Sr2Si3O8 (space group P21/c), (100) surface; r²SCAN; surface energy 0.92 J/m²
NiCo2Li (space group Immm, #71); r²SCAN; largest atomic moment 1.98 μB; magnetisation 1.06 T; size of the spin polarisation at Fermi level 61 %; lead of parallel spins over the best other order 72 meV per magnetic atom
LaAlB2O6 (space group R-3, #148); HSE; calculated band gap 7.09 eV
Al3Th4CsSi7 (space group P-6m2, #187); r²SCAN; shear modulus 31 GPa; Young's modulus 80 GPa
Ti3Ni20B6C (space group Imm2), no spin; r²SCAN; volume 9.8 Å³ per atom
Bi5Co4Zr4Y2K3Se2 (space group R3m, #160); r²SCAN+rVV10; magnetic moment 0.00 μB per atom
AuInO2 (space group R-3m); r²SCAN; bulk modulus 140 GPa
(011)-oriented FeGd2N3 surface (space group Immm, #71); r²SCAN; surface energy 1.81 J/m²
ScLi2CsO3 (space group Ama2, #40); r²SCAN; shear modulus 26 GPa; Young's modulus 67 GPa
Hf2PtSr3O9 (space group P2_1/c, #14); HSE; calculated band gap 3.73 eV
Al10Mg3Gd12Si6O48 (space group P1, #1); r²SCAN; bulk modulus 160 GPa
Al3V12C8 (space group P6_3/mcm, #193); HSE; calculated band gap 0.00 eV
LiGeB6 (space group Cmce); r²SCAN; bulk modulus 161 GPa
Be2Pd3La (space group P6/mmm, #191); r²SCAN; shear modulus 61 GPa; Young's modulus 157 GPa
Co5Na2O10 (space group P2_1/m, #11); r²SCAN+U+rVV10; calculated band gap 1.57 eV
MoCoSr2O6 (space group C2/m, #12); r²SCAN+U; magnetic moment 0.00 μB per atom